Q: What does r2SCAN give for an In atom (with a share of the trapped electrons; neighbours O at 2.21, 2.23, 2.28 and 2.49 Å; nearest metal Zn at 2.86 Å; 4.08 Å from the defect) at interstitial H (charge -1; as a hydroxyl; nearest metals Ga at 2.3 Å, Ga at 2.4 Å, Zn at 2.6 Å, Zn at 2.6 Å and Zn at 2.6 Å) in amorphous In-Ga-Zn oxide (In:Ga:Zn = 2:1:1) (remark: such values missed their lab check, which had only other elements; a learned potential made the glass; it may ionize in a larger cell; metals trap two of the electrons, and in HSE06 such forms are almost never as stable as charge +1; the sign means little, as η is near 1)?
A: The quadrupole coupling C_Q of ¹¹⁵In is -165 MHz and the field-gradient asymmetry η is 0.93.

Task: estimate the r2SCAN result for a pair made of an interstitial H atom and In-site Al (H_i–Al_In) in bixbyite In2O3 (charge +1, on the In site with 6 O at 2.18 Å, atom: O with 1 H at 0.98 Å, 1 Al at 2.05 Å, 3 In at 2.29 to 2.62 Å and 1 O at 2.59 Å, 1.0 Å from the defect).
Answer: Bader charge of O (ground state) -1.42 e and change in the Bader charge of O (from the perfect crystal) -0.13 e

Q: What does PBEsol give for hexagonal Pd2Si (r2SCAN structure)?
A: The ballistic conductance per area (across the (0001) plane) is 0.479 ×10¹⁵ S/m², the ballistic conductance per area (across the (10-10) plane) is 0.351 ×10¹⁵ S/m², the ballistic conductance per area (across the (11-20) plane) is 0.360 ×10¹⁵ S/m² and the ballistic conductance per area (across the (10-11) plane) is 0.440 ×10¹⁵ S/m².

Task: estimate the HSE06 on r2SCAN+rVV10 geometries result for monoclinic (P21/c) HfO2 with Y on 6.25% and Si on 3.12% of cation sites and compensating vacancies on 1.56% of O sites (stress-free, one quasi-random Hf29Y2SiO63 cell) (remark: not checked against measurements).
Answer: highest filled level relative to the polar Pca21 phase's (aligned at the anions) 0.06 eV and lowest empty level relative to the polar Pca21 phase's (aligned at the anions) 0.04 eV